When an O vacancy with added NH near the interface of amorphous HfO₂ on amorphous In₂O₃ (in the amorphous In₂O₃, 1.3 Å away from interface 1) is calculated with HSE06 (remark: one site in one model; not checked against measurements), the Eb (positive if bound) relative to an isolated NH radical at fixed charge 0 is 4.06 eV.

When an O vacancy with added NH near the interface of amorphous HfO2 on amorphous InGa3Zn2O8 (0.7 Å into the amorphous InGa3Zn2O8 from interface 1) is calculated with r²SCAN (remark: one site in one model; a nearby site is lower; a lower state of another sort isn't counted; a lower structure may be missing; includes a wider rearrangement of the stack; not checked against measurements), the Eb (positive if bound) relative to an isolated NH radical at fixed charge +2 is 2.16 eV.